Simulation summary

r2SCAN meta-GGA run on ZrTi2TaGe2 (P4mm) finished: unit cell dimension a = 3.721 Å, lattice parameter c = 7.391 Å, ρ_calc = 8.326 g/cm3, average nearest-neighbor distance = 2.681 Å, average distance between Ta and its 5 nearest neighbours = 2.749 Å
r2SCAN meta-GGA run on CoRuMo2Ta4 (R-3m, No. 166), vanadium at the molybdenum position, 1 of 8 replaced (remark: doubtful) finished: ΔE_sub = 0.4 eV
r2SCAN meta-GGA run on Ba2SrAg (Pnma), (010) surface, 11.1 Å film finished: γ_surf = 0.4 J m-2
r2SCAN+rVV10 run on ordered MoBr3.5Cl0.5 (Cm, No. 8) finished: bulk modulus = 21 GPa
HSE06 hybrid DFT run on AlGa3InP5 (P1, No. 1), neutral V_In center, periodic cell with 40 atoms finished: computed max. energy gap near EF = 0.845 eV, computed E_gap (HOMO-LUMO) = 0.000 eV
HSE06 hybrid DFT run on Cu2RhMg3 (P4/mmm, No. 123), (110) facet, film 6.6 angstroms in thickness (remark: doubtful: it includes the strain energy of another functional's geometry) finished: γ_surf = 1.2 J m-2
vdW-DF run on Al2BPAs2 (P3m1), (11-20) surface, 9.4 Å film (remark: doubtful: it includes the strain energy of another functional's geometry) finished: γ_surf = 0.4 J m-2
MS0 run on TlRbClBr (P4/mmm, No. 123), neutral V_Rb center, 32-atom supercell, elemental reference states (remark: doubtful: it includes the strain energy of another functional's geometry) finished: E_f = 4.5 eV
PET-OMat-S (machine-learned potential) run on GaAl2Cu2NiZrSc2 (Amm2, No. 38) (remark: doubtful: it relaxed to a cell whose proportions differ from the given one's by over 8%) finished: cell volume per atom = 16 Å³ per atom
DFT (PBEsol) run on RuZr2Ge2 (P4/mbm, No. 127), (100) facet, film 12.9 angstroms in thickness finished: γ_surf = 2.1 J m-2
r2SCAN meta-GGA run on L12 SnPt3 (Pm-3m, No. 221), Li_Sn center, 1 of 8 replaced finished: ΔE_sub = -0.3 eV
HSE06 hybrid DFT run on BiSnCuCo (P3m1, No. 156), (11-20) facet, film 6.1 angstroms in thickness finished: workfunction = 4.3 eV
r2SCAN+D3(BJ) run on Hf8C4N3 (C2/m, No. 12), neutral O_i center, periodic cell with 30 atoms finished: DOS within ~0.4 eV of EF = 0.225 states/eV per atom
DFT-LDA run on calcium wolframate (P2/c, No. 13) finished: computed Eg = 3.2 eV
HSE12s run on W2Ta2C3Si (C2/m, No. 12) finished: computed Eg = 0.0 eV
HSE03 run on BiCu4Ag (F-43m, No. 216) (remark: doubtful) finished: DOS within ~0.4 eV of EF = 0.166 states/eV per atom
r2SCAN meta-GGA run on SnPtTa6 (Pm-3, No. 200), neutral V_Pt center, periodic cell with 32 atoms finished: DOS within ~0.4 eV of EF = 1.020 states/eV per atom
DFT (PBEsol) run on strontium lanthanum gallate (I4mm, No. 107), (100) facet, film 3.8 angstroms in thickness finished: valence band maximum below the vacuum level = 4.6 eV
PBEsol+D3(BJ) run on Al5InSb6 (Pm, No. 6), neutral V_Sb center (site 4 of 6), 24-atom supercell, elemental reference states (remark: doubtful: it includes the strain energy of another functional's geometry) finished: E_f = 3.2 eV
r2SCAN meta-GGA run on AlZrHf2 (P4/mmm, No. 123) finished: unit cell dimension a = 4.340 Å, lattice parameter c = 4.340 Å
PET-OMat-S (machine-learned potential) run on Sn2InPd2Au (P-3m1, No. 164), (10-10) facet, film 15.9 angstroms in thickness (remark: doubtful: the cells may differ in a second way, such as a distortion that only some of them made, so their differences needn't come from the stated change) finished: γ_surf = 0.4 J m-2
HSE06 hybrid DFT run on Ni3PtFe3Mn (P4mm, No. 99), (110) facet, film 9.2 angstroms in thickness finished: magnetic moment per atom = 2.1 μB per atom
DFT (PBEsol) run on MgSb2 (Cmce, No. 64) (remark: doubtful) finished: DOS within ~0.4 eV of EF = 0.229 states/eV per atom
HSE06 hybrid DFT run on LaAuO (R-3m), (11-20) surface, 6.1 Å film finished: average nearest-neighbor distance = 2.471 Å, slab thickness between the outermost nuclei = 4.337 Å, shortest interatomic distance d_min = 2.268 Å
r2SCAN meta-GGA run on RhCaN (P4/mmm, No. 123), (110) facet, film 12.6 angstroms in thickness finished: average nearest-neighbor distance = 2.083 Å, slab thickness between the outermost nuclei = 10.11 Å, shortest interatomic distance d_min = 1.872 Å
HSE06 hybrid DFT run on ordered Si0.5Ge0.2Sn0.3 (Imm2, No. 44) finished: computed max. energy gap near EF = 0.485 eV, computed E_gap (HOMO-LUMO) = 0.485 eV
DFT (PBEsol) run on CrWNbN3 (Cm, No. 8) finished: unit cell dimension a = 5.016 Å, unit-cell parameter b = 2.862 Å, lattice parameter c = 8.344 Å
vdW-DF-cx run on TiScSi (P4/nmm, No. 129), (001) facet, film 21.5 angstroms in thickness finished: γ_surf = 1.3 J m-2
DFT (PBEsol) run on Ga4B3P7 (Cm), neutral P vacancy (site 6 of 7), 42-atom cell, from the pure elements finished: E_f = 2.7 eV
HSE06 hybrid DFT run on InBa2O3Br (P4/nmm, No. 129), (100) facet, film 6.4 angstroms in thickness finished: average nearest-neighbor distance = 2.421 Å, slab thickness between the outermost nuclei = 4.542 Å, shortest interatomic distance d_min = 2.074 Å
DFT (PBEsol) run on MnSr2O3Cl (P4/nmm, No. 129), (100) facet, film 5.8 angstroms in thickness finished: γ_surf = 0.9 J m-2
DFT-LDA run on BiAlTe3 (P21/m), (010) surface, 12.4 Å film finished: electron affinity χ = 4.3 eV